First-principles data

| compound | space group | method | result |
|---|---|---|---|
| orthorhombic Na₂ZnGe (sodium zinc germanide) | Cmcm, orthorhombic | r2SCAN | light transmittance τv of a layer of thickness 10 nm under daylight illumination 17 %; quasi-static Q_LSPR (−ε1/ε2) at 633 nm 0.00; power reflection coefficient at 633 nm 47 %; absolute reflectance anisotropy between polarizations at 633 nm 12 points |
| rhombohedral BiCuP₂S₆ | R-3, rhombohedral | HSE06 with spin-orbit coupling | calculated band gap 2.07 eV |
| orthorhombic ScNiSi (scandium nickel silicide) | Pnma, orthorhombic | linear response in r²SCAN | λe-ph 0.36 |
| orthorhombic Cu₂SnTe₂S | Imm2, orthorhombic | PBEsol | volume per atom 25.0 Å^3/atom |